| crystal | space group | case | functional | specific surface energy [J/m2] |
|---|---|---|---|---|
| CsN<sub>6</sub>ReSiW(001) surface | No. 88 | - | r²SCAN | 0.9 |
| lithium gallium niobium nitride LiGaNbN<sub>3</sub> | No. 4 | (101) surface plane | r²SCAN | 1.1 |
| CdZnO2 | Pmc21 | (100) surface | r²SCAN | 1.1 |
| K4ZnOS2 | P21/c | (010) surface | r²SCAN | 0.3 |